We ran BEEF-vdW on the (11-20) CoNiAl6 surface in R3m (6.9 Å film) (remark: doubtful: it includes the strain energy of another functional's geometry) and found that its surface energy is 1.3 J/m2. When the (010) Sc3SiTe2 surface in C2/m (6.0 Å film) is calculated with DFT (LDA) (remark: doubtful: it includes the strain energy of another functional's geometry), the surface energy is 1.6 J/m2. When the (110) Fe4Ir surface in I4/m (4.6 Å film) is calculated with DFT (r2SCAN) (remark: doubtful: it includes the strain energy of another functional's geometry), the surface energy is 2.6 J/m2. We ran r²SCAN+SOC on the (100) PdAu4In surface in C2/m (4.3 Å film) (remark: doubtful: it includes the strain energy of another functional's geometry) and found that its surface energy is 1.1 J/m2. We ran HSE12s on the (100) ScZrTi2P2 surface in I4mm (3.7 Å film) (remark: doubtful: it includes the strain energy of another functional's geometry) and found that its surface energy is 2.1 J/m2. When the (001) NiAu6Cu5 surface in Immm (6.0 Å film) is calculated with DFT-PBEsol, the surface energy is 1.5 J/m2. We ran DFT-PBEsol on the (110) FePt2Au surface in P4/mmm (7.8 Å film) and found that its surface energy is 2.0 J/m2. We ran BEEF-vdW on the (010) BaPd2Al5 surface in Immm (7.3 Å film) (remark: doubtful: it includes the strain energy of another functional's geometry) and found that its surface energy is 1.1 J/m2.